First-principles data

- Hf4InC2As (P-6m2), (11-20)-oriented surface, slab thickness = 8.3 Å: HSE06 hybrid DFT calculated band gap 0.00 eV
- VPd5 (Cmmm), (010) surface, 17.1 Å film: r2SCAN+rVV10 calculated band gap 0.00 eV
- Ti2VMo2 (R-3m), (0001)-oriented surface, slab thickness = 18.0 Å: HSE06 hybrid DFT calculated band gap 0.00 eV
- Sc2Cu2Bi (P4/mbm): r2SCAN meta-GGA calculated band gap 0.00 eV